DFT results

rev-vdW-DF2 predicts that H2* + Cl* → HCl* + H* on Ru(0001) (remark: not checked against measurements) has a reaction energy (each species adsorbed separately) of 1.29 eV.
RPBE//rev-vdW-DF2 predicts that the dissociation of adsorbed CH3CHCH2 into adsorbed CH3CHCH and H on Mo(321) (remark: not checked against measurements) has a reaction energy (each species adsorbed separately) of -0.15 eV.